Calculated properties

GGA-PBE run on Pb6S5Se (P-3m1), under biaxial strain of +3% in the (0001) plane (remark: doubtful: the gap is so narrow that the bands may be inverted) finished: effective mass of electrons = 0.16 mₑ
GGA-PBEsol run on Sr2HfGeO6 (Fm-3m), lattice fixed to that of Sr2HfSnO6 finished: effective mass of electrons = 0.34 mₑ
GGA-PBE run on BaSrTi2O6 (I4mm) finished: effective mass of electrons = 0.60 mₑ
GGA-PBEsol run on Ge5SiP6, atomically thin sheet, biaxially strained in plane by +1.2% (remark: doubtful: the k-points may have missed a band edge, or a crossing of bands) finished: effective mass of electrons = 0.27 mₑ